Computed values

Na-Li-Au compound Na2LiAu3 in P6_3/mmc, No. 194 / r²SCAN / computed E_g 0.00 eV